Simulation summary

We ran HSE06 on (V_N + O) near the interface of polar-oriented GaN with overlying SiO2 (5.9 Å inside GaN from interface 2, SiO2/GaN on the (000-1) N face) (remark: one site in one model; an unsure charge correction; not checked against measurements) and found that its energy released on binding a free O atom when E_F lies at the top of the GaN valence band is 6.75 eV.
When Si on Mo's site paired with one Mo vacancy in MoSi2 in I4/mmm is calculated with r2SCAN (remark: not checked against measurements; a lower path may exist), the migration volume in the basal plane is 8.7 Å³, the Vineyard attempt frequency in the basal plane is 68 THz and the modulus of the saddle-point imaginary phonon frequency for migration perpendicular to the c axis is 2.8 THz.
We ran PBEsol ΔSCF on r2SCAN+rVV10 geometries on a C atom (bonded to 3 H and Al, and to Hf of the surface) of intact adsorbed AlMe3 on am-HfO2 with a surface F concentration of 6.7 at./nm² (coverage 0.84 × 10¹⁴ cm⁻²) (remark: its lab check passed, but had no case like this; one small patch, and a learned potential made the glass; the surface is metastable, as it has a lower form) and found that its C 1s BE (vs. E_vac of the adsorbate-free surface, one-point calibration to experiment) is 289.20 eV.
We ran r2SCAN ΔSCF on an O atom (neighbours In at 2.09 Å (which has 4 O), In at 2.22 Å (6 O), In at 2.24 Å (6 O), In at 2.45 Å (6 O)) in amorphous In2O3 (defect-free, quenched sample 7) (remark: not checked against measurements; a learned potential made the glass) and found that its E_B(O 1s) − ⟨E_B(O 1s, defect-free film)⟩ is 0.10 eV.
When the point defect C_Zn in wurtzite zinc oxide in P63mc (charge state +2, C relaxed off-center) is calculated with HSE06 (partly with r2SCAN force constants) + T-matrix (remark: not checked against measurements; the defect's scattering is probably a little low; a charged defect's resonance can depend on the cell's size; rough, as an atom is too loosely held to be harmonic), the minimum resonant phonon-scattering frequency, sharp or broad, from the phase shifts δ(ω) is 1.2 THz.
We ran r2SCAN ΔSCF on a random atom in amorphous ternary oxide containing gallium and zinc in a mole ratio of 1 to 2 (pristine) (remark: not checked against measurements; a learned potential made the glass) and found that its average Zn 2p chemical shift for zinc bonded to 5 O (3 sites, relative to the mean zinc binding energy in the defect-free film) is 0.05 eV.
When the etch step (*Ge)3GeH + Br2(g) → (*Ge)3GeBr + HBr(g) (Br2 replacing H) on Ge(111), with one H on each top Ge atom (1.25 nm² cell) is calculated with r2SCAN+rVV10 (remark: its k-points omit Γ, so the gap may be too wide), the energy of the highest occupied state of the initial slab, referenced to vacuum is -4.69 eV, the vacuum-aligned LUMO level of the starting slab is -3.21 eV, the top of the slab's occupied states relative to vacuum at the end of the step, with any evolved gas removed is -4.98 eV and the E_LUMO − E_vac of the slab (after the step, any gaseous product desorbed) is -3.49 eV.
When O at interstitial positions of the Σ5 (210)[001] symmetric tilt grain boundary in fcc Cu (coverage of 1 O per 0.14 nm² of grain boundary, strained in tension perpendicular to the boundary at 0 K without Poisson contraction, 30-site bicrystal supercell with a smallest lateral dimension of 3.6 Å and boundaries separated by 12 Å) is calculated with RPBE (remark: not checked against measurements; less sure, as a step didn't converge; the boundary with O gave way in part first, so it may depend much on the loading steps), the change in ideal tensile strength (ITS) with respect to the undoped grain boundary is -28.4 %.
We ran LDA on r2SCAN+rVV10 geometries on a free-standing (010) film of 6 cation layers cut from polar orthorhombic (Pca21) Hf0.5Zr0.5O2 (polar axis c, Hf and Zr in alternate planes, 2×1 cell, bare, doped with 1 Ti for Hf per 53 Å² cell, dopants in the second cation layer) (remark: the same calculation in r2SCAN+rVV10 missed its lab check) and found that its Ti seg. energy vs. mid-film position (favorable when negative) is -0.456 eV per Ti.
When the reaction Ir(MeCp)(chd)* → Ir(cyclo[CH2CHCHCHCHCH])(MeCp)* + H* on Ir(211) precovered with 5.5 H per nm² (1.82 nm² cell, chd: 1,3-cyclohexadiene) is calculated with rev-vdW-DF2, the C-H bond length in the transition state (breaking bond) is 1.16 angstrom, the imaginary frequency of the transition state (magnitude, rigid slab) is 160 cm^-1, the net adsorbate charge at the transition state from Bader analysis is -0.15 e and the ZPVE correction to the forward barrier height is -0.07 eV.
We ran r2SCAN on HSE06 geometries on Li_Zn–Al_Zn in monoclinic IGZO in P2/m (Ga and Zn ordered in rows, charge +1, spin 1/2, about C1 symmetry, nucleus: Ga with 5 O at 1.87 to 2.12 Å, 1.92 Å from the atom with the most spin) and found that its net spin within the atom's Voronoi cell is -0.011 electrons.
When the reaction NiCl2* + SiH3* → NiCl* + SiH3Cl* on Ni/Si-terminated NiSi(010) (axes b < a < c) is calculated with RPBE//rev-vdW-DF2 (remark: this method puts whole depositions too far uphill; a pose with a barely broken bond is lower), the energy change of the surface reaction, each species adsorbed on its own is -0.04 eV.